Compound	Space group	Case	Theory	Mean distance to the nearest neighbour [Å]	Distance between the film's outermost nuclei [Å]	Shortest distance between two atoms [Å]
(1 1 0) ordered Zr0.2Ti0.8N surface	I4/mmm, #139	6.4 Å film	DFT-LDA	2.037	4.594	1.952
(1 0 0) ordered InTe0.5S0.5 surface	Pmn21, #31	6.4 Å film	GGA-PBE	2.633	5.431	2.402